{"formula": "gas-phase protolysis NbH3Cp2 + HCOOH → NbH2(HCOO)Cp2 + H2", "xc": "PBE0-D3(BJ)//ωB97X-D3(BJ)", "remark": "the same calculation in ωB97M-V missed its lab check on activation energies", "activation enthalpy at 298 K (from separated reactants, singlet path) [kJ/mol]": 91.1}
{"formula": "AlCl3 at Al-terminated TiAl(110) (γ phase) precovered by 6.6 I per nm²", "case": "surface cell area 1.37 nm²", "xc": "rev-vdW-DF2", "remark": "this method missed its lab check on clean surfaces; the surface itself rearranges; may include a further rebuilding of the surface; it binds differently on the clean surface", "change in adsorption energy from the clean surface (positive if weaker) [eV]": 1.20}
{"formula": "wurtzite gallium mononitride", "sg": "P63mc, no. 186", "case": "F_i-Zn_Ga pair, charge -1, spin 1/2, about Cs symmetry, nucleus: N with 3 Ga at 1.89 to 1.94 Å, with the most spin", "xc": "HSE06 hybrid DFT", "isotropic ¹⁴N hyperfine coupling a [MHz]": 32.7, "axial ¹⁴N hyperfine coupling b (A∥ = a + 2b) [MHz]": 38.9, "quadrupole coupling eQVzz/h of ¹⁴N [MHz]": 4.05, "field-gradient asymmetry η": 0.02, "net spin on the atom (in its Voronoi cell) [electrons]": 0.808, "net s spin on the atom (in its PAW sphere) [electrons]": 0.022}
{"formula": "amorphous In-Ga-Zn-O (In:Ga:Zn = 1:4:1)", "case": "O atom (bonded to 1 In and 2 Ga at 1.85 to 2.20 Å), no defects, quench #3", "xc": "r2SCAN with semicore states", "remark": "such values missed their lab check; a learned potential made the glass", "quadrupole coupling C_Q of ¹⁷O [MHz]": 5.56}
{"formula": "α-Al2O3", "sg": "R-3c", "case": "La on Al's site next to Zr on Al's site, charge 0, spin 1/2, about C3 symmetry, nucleus: O with 3 Al at 1.83 to 1.98 Å and 1 Zr at 2.08 Å, 2.08 Å from the atom with the most spin, mean of 3 alike", "xc": "HSE06 hybrid DFT", "principal ¹⁷O hyperfine value (smallest in size) [MHz]": 2.95, "principal ¹⁷O hyperfine value (middle in size) [MHz]": 3.34, "principal ¹⁷O hyperfine value (largest in size) [MHz]": -4.99, "core-polarization part of the isotropic ¹⁷O hyperfine coupling [MHz]": 1.29}
{"formula": "OH-terminated α-cristobalite SiO2(101) with 4.9 single Si-OH groups per nm²", "case": "band of the symmetric N-C stretch of CH3 bonded to N (one mode per cell) at the reacting site after the step O-Hf(C5H5)(NMe2)2* → O-HfH(C5H5)(NMe2)* + MeN=CH2 (earlier: HfCp(NMe2)3 binds at O-H and loses NMe2 as HNMe2), cell area 1.6 nm²", "xc": "rev-vdW-DF2", "remark": "such values missed their lab check in r2SCAN+rVV10; the product may have lower forms", "harmonic wavenumber [cm-1]": 937}
{"formula": "MgO (magnesium monoxide)", "sg": "Fm-3m, no. 225", "case": "Li_Mg-Li_Mg pair, minimum-energy configuration at every charge state", "xc": "HSEsol", "remark": "the supercell may bias an open shell's anisotropy; not checked against measurements", "lowest principal value of the elastic dipole (positive if it expands the crystal) (charge 0) [eV]": -3.6, "middle principal value of the elastic dipole (positive if it expands the crystal) (charge 0) [eV]": -0.9, "highest principal value of the elastic dipole (positive if it expands the crystal) (charge 0) [eV]": 6.8}
{"formula": "the aqueous cleavage of the B-O bond of B(OH)F-OSi(OH)3 (a cluster model of borosilicate glass) by F⁻ with NH4⁺", "case": "3 further explicit waters, etchant at 1 mol/L, its parts already together, associative path", "xc": "ωB97M-V/SMD//B3LYP-D4", "remark": "this method missed its lab check; no saddle was found, so a constrained structure stands in for it", "electronic energy of the third transition state relative to the separated reactants (B-O breaks) [kJ/mol]": -11.9}
{"formula": "the reaction cyclo[CCCHCH(O)CHCH]* → cyclo[CCCHCCH(O)CH]* + H* on Ir(100)", "xc": "optB88-vdW//rev-vdW-DF2", "remark": "the same calculation in rev-vdW-DF2 missed its lab check", "activation barrier from the adsorbed reactant [eV]": 1.50}
{"formula": "InAl3P4", "sg": "P-43m", "case": "La on In's site, an ordered alloy", "xc": "DD-RSH-CAM", "remark": "less sure for a partly filled d or f shell", "transition level above valence band (+1/0) [eV]": 0.20, "transition level below conduction band (+1/0) [eV]": 2.35}
{"formula": "interstitial H near the interface of Al2O3 on cation-terminated In0.5Ga0.5As(001)", "case": "0.4 Å into the amorphous Al2O3 from interface 1, the upper cation-terminated (001) face of In0.5Ga0.5As against Al2O3, bonded to 1 O at charge +1, bonded to 1 In at charge -1", "xc": "HSE06 hybrid DFT", "remark": "one site in one model; one charge is only metastable; includes a wider rearrangement of the stack; not converged with the cell's size; this method missed its lab check; includes rebonding", "mass-weighted displacement ΔQ between the charge states (+1/-1) [amu^½ Å]": 18.7}
{"formula": "clean (101)-oriented anatase-type TiO2 surface", "case": "C atom (bonded to 3 H and C) of intact adsorbed EtSH, 0.86 nm⁻² coverage", "xc": "r2SCAN ΔSCF on r2SCAN+rVV10 geometries", "remark": "not checked against measurements", "core-level C 1s binding-energy shift (relative to C bonded to 3 H and C in gaseous EtSH) [eV]": -0.49, "initial-state part of the C 1s shift (relative to C bonded to 3 H and C in gaseous EtSH) [eV]": 0.63, "final-state (screening) part of the C 1s shift (relative to C bonded to 3 H and C in gaseous EtSH) [eV]": -1.12}
{"formula": "the reaction Al(CH3)2BrCl* + ZrBr3* → Zr(CH3)Br3* + Al(CH3)BrCl* on Al-terminated D023-ZrAl3(110)", "xc": "harmonic transition-state theory on RPBE//rev-vdW-DF2", "remark": "further bonds break past the saddle", "log10 of the forward rate constant in s⁻¹ (200 °C, per site at unit coverages)": -7.0, "log10 of the forward rate constant in s⁻¹ (300 °C, per site at unit coverages)": -3.6, "log10 of the forward rate constant in s⁻¹ (400 °C, per site at unit coverages)": -1.3, "log10 of the backward rate constant in s⁻¹ (300 °C, per site at unit coverages)": -7.1}
{"formula": "hexagonal germanium(IV) oxide", "case": "H_O", "xc": "HSE06 hybrid DFT", "remark": "a charge may not be stable; the host's gap may be too narrow; this method missed its lab check", "transition level below conduction band (+1/0) [eV]": 1.10, "transition level below conduction band (0/-1) [eV]": 0.94}
{"formula": "the first transition state in the aqueous cleavage of the Ge-O bond of Ge(OH)3-OGe(OH)3 (a cluster model of GeO2) by HF", "case": "6 further explicit waters, etchant at 1 mol/L, associative path; at this point: Ge-F forms", "xc": "B3LYP-D4/C-PCM", "Ge-O distance (bond to the leaving group) [Å]": 1.771, "magnitude of the imaginary frequency [cm-1]": 94, "Ge-F distance (forming bond) [Å]": 2.516, "angle between the forming bond and the bond to the leaving group [degrees]": 81}
{"formula": "TiN(100) surface, no adsorbates or surface termination groups", "case": "reaction AlCl3 → AlCl2* + Cl* (dissociative adsorption), 1.16 nm² surface cell", "xc": "r2SCAN+rVV10", "Bader charge of the reacting Ti atom at the transition state [e]": 1.91, "Bader charge of the reacting N atom at the transition state [e]": -1.99, "Bader charge of the reacting Al atom at the transition state [e]": 1.66, "Bader charge of the reacting Cl atom at the transition state [e]": -0.72}
{"formula": "one In adatom at the A step of Hf(0001), the step with a square microfacet", "xc": "r2SCAN+rVV10", "remark": "this method missed its lab check on barriers; the slab's magnetism may be an artefact", "hopping barrier on the upper terrace [eV]": 0.205, "hopping barrier along the step's foot [eV]": 0.411, "barrier for descending the step by a hop, from its upper edge [eV]": 0.807, "Ehrlich-Schwoebel barrier by a hop (descent saddle less terrace saddle) [eV]": 0.687, "barrier for descending the step by exchange, from its upper edge [eV]": 0.580, "Ehrlich-Schwoebel barrier by exchange (descent saddle less terrace saddle) [eV]": 0.461}
{"formula": "amorphous In-Ga-Zn-O (In:Ga:Zn = 4:1:1)", "case": "O atom (of a hydroxyl; neighbours In at 2.20 Å (which has 6 O), In at 2.21 Å (6 O), In at 2.38 Å (5 O); H at 0.967 Å; 0.97 Å from the defect) at interstitial H (charge +1; as a hydroxyl; nearest metals In at 2.6 Å, In at 2.7 Å, In at 2.7 Å, In at 3.0 Å and In at 3.1 Å), broadening of 1 eV, energy axis shifted so the ZnO peak matches experiment", "xc": "LAK with a full core hole on r2SCAN geometries", "remark": "not checked against measurements; a learned potential made the glass", "peak cross-section of the O K-edge absorption (1st of 3 peaks) [Mb]": 1.21, "peak cross-section of the O K-edge absorption (2nd of 3 peaks) [Mb]": 0.86, "peak cross-section of the O K-edge absorption (3rd of 3 peaks) [Mb]": 0.72}
{"formula": "a-Al2O3-coated a-SiO2", "case": "Al atom (bonded to 3 O at 1.68 to 1.79 Å and 1 H at 1.69 Å; bonded to the added H; 1.2 Å into the amorphous Al2O3 from the interface) at an O vacancy with added H (charge +1; 1.1 Å into the amorphous Al2O3 from the interface) in a stack", "xc": "PBEsol ΔSCF on HSE06 geometries", "remark": "atoms' shifts narrowly missed their lab check; one small model of the interface; the frozen core made Al's shifts 12% off in test molecules", "core-level Al 2p binding-energy shift (relative to the same atom without the defect) [eV]": 0.56, "initial-state part of the Al 2p shift (relative to the same atom without the defect) [eV]": 0.75, "final-state (screening) part of the Al 2p shift (relative to the same atom without the defect) [eV]": -0.19}
{"formula": "amorphous In-Ga-Zn-O (In:Ga:Zn = 2:1:3)", "case": "O atom (bonded to 1 In and 3 Zn; 2.95 Å from the defect) at an O vacancy holding one H (charge +1; as H on metal; the missing O was bonded to 4 In; nearest metals In at 2.1 Å, In at 2.2 Å, In at 2.4 Å, In at 2.7 Å and Zn at 3.0 Å)", "xc": "HSE06 on r2SCAN geometries", "remark": "such values missed their lab check; a learned potential made the glass", "quadrupole coupling C_Q of ¹⁷O [MHz]": 2.04}
{"formula": "a single Hf adatom on bare WC(0001), ending in W", "xc": "r2SCAN+rVV10", "remark": "this method missed its lab check on barriers", "hopping diffusion barrier in the easiest direction [eV]": 0.262}
{"formula": "S_O near the a-Al2O3/monolayer MoS2 interface", "case": "a-Al2O3 side, 3.6 Å from interface 1, site with 3 Al nearest neighbors", "xc": "TASK", "remark": "one site in one model; includes a wider rearrangement of the stack; not converged with the cell's size; the same calculation in HSE06 missed its lab check", "transition level above valence band of monolayer MoS2 (+2/0) [eV]": 0.45}
{"formula": "InGaZnO4 with an amorphous structure", "case": "O atom (neighbours Zn at 2.03 Å (which has 4 O), Zn at 2.14 Å (4 O), In at 2.16 Å (5 O), In at 2.18 Å (6 O); 2.6 Å from the defect) at an O vacancy holding one H (charge -1; as H on metal; the missing O was bonded to 3 In and 1 Zn; nearest metals In at 2.1 Å, In at 2.1 Å, In at 2.4 Å, Zn at 2.4 Å and Zn at 3.0 Å)", "xc": "LAK on r2SCAN geometries", "remark": "such values missed their lab check; a learned potential made the glass; it may ionize in a larger cell; metals trap two of the electrons, and in HSE06 such forms are almost never as stable as charge +1", "quadrupole coupling C_Q of ¹⁷O [MHz]": -3.12, "field-gradient asymmetry η": 0.70}
{"formula": "amorphous In-Ga mixed oxide with a molar In-to-Ga ratio of 1:5", "case": "Ga atom (bonded to 4 O at 1.81 to 1.88 Å), no defects, quench #3", "xc": "LAK on r2SCAN geometries", "remark": "such values missed their lab check; a learned potential made the glass; the sign means little, as η is near 1", "quadrupole coupling C_Q of ⁷¹Ga [MHz]": -15.6}